Simulation summary

PET-OMat-S (machine-learned potential) gives the Au-Ni-Sn compound AuNi3Sn4 [Pmma, no. 51] an incompressibility of 99 GPa.
EAM (force field) gives the Co-Ag-Cu compound Co2AgCu [P-6m2, no. 187] an incompressibility of 141 GPa.
PET-OMat-S (machine-learned potential) gives GaAl2Sb2As [Imm2, no. 44] an incompressibility of 51 GPa.
DFT (PBE) gives sodium silver sulfide (NaAgS) [Pnma, no. 62] an incompressibility of 21 GPa.
DFT (PBE) predicts that Mg4ZrSiO8 [C2/m] has an incompressibility of 143 GPa.
MACE-MPA-0 (machine-learned potential) predicts that CaIrO2S [P4/mmm, no. 123] has an incompressibility of 129 GPa.
DFT (PBE) gives the Y-Pd-Zn-Al compound YPdZnAl [F-43m, no. 216] an incompressibility of 93 GPa.
PBE+D3(BJ) predicts that platinum diselenide [P-3m1, no. 164] (fixed PtS2 cell) has an incompressibility of 149 GPa.
PET-OMat-S+D3(BJ) (machine-learned potential) gives Si6GeSn5 [P3m1] an incompressibility of 47 GPa.
In the lab, GaP (F-43m) shows a bulk modulus of 91.43 GPa. vdW-DF-C09 gives wurtzite GaP [P63mc] an incompressibility of 79 GPa.
MACE-MPA-0 (machine-learned potential) gives magnesium mercury aluminum oxide (MgHgAl4O8) [F-43m, no. 216] an incompressibility of 170 GPa.
SevenNet-0 (machine-learned potential) gives YMoPt2 [Amm2] (remark: doubtful: it relaxed to a cell whose proportions differ from the given one's by over 8%) an incompressibility of 162 GPa.
MACE-MPA-0 (machine-learned potential) gives TiNbRu4 [F-43m] an incompressibility of 230 GPa.
PET-OMat-S (machine-learned potential) predicts that TaNb2CN2 [C2] has an incompressibility of 307 GPa.
PBE+D3(BJ) gives Al2AsBi [P3m1, no. 156] an incompressibility of 54 GPa.
SevenNet-0+D3(BJ) (machine-learned potential) gives In2GeSiO7 [Cm, no. 8] an incompressibility of 133 GPa.